First-principles data

Task: estimate the r²SCAN+rVV10//rev-vdW-DF2 result for CH3CH(CH3)CH3* → CH3C(CH3)CH3* + H* on Ru(10-15) (remark: not checked against measurements).
Answer: reaction energy E_rxn, non-interacting separate adsorbates -0.32 eV

Task: estimate the rev-vdW-DF2 result for the reaction Al(N(CH3)2)(CH3)* → Al(CH3)* + N(CH3)2* on Mo(111) (remark: this method puts whole depositions too far uphill).
Answer: reaction energy E_rxn, non-interacting separate adsorbates 0.08 eV